First-principles data

[GGA-PBEsol] epsilon-FeSi-type NiSi (001) surface, 8.9 Å film: DOS within ~0.2 eV of EF = 0.328 states/eV per atom
[GGA-PBEsol] Sc5In2N7 (C2/m, monoclinic), neutral Sc vacancy (site 1 of 3), 28-atom cell (remark: doubtful): net spin magnetisation per cell = 0.031 μ_B, largest on-site spin moment = 0.003 μ_B
[DFT-LDA] β-GaS (P63/mmc), sheet, 1 layer (remark: doubtful): hole conductivity effective mass (directional harmonic mean) = 3.432 m₀
[r²SCAN] CdO (001) surface (Fm-3m, cubic), 18.8 Å film: computed electronic band gap = 0.20 eV [experiment: bulk CdO (Fm-3m): optical gap 2.5 eV]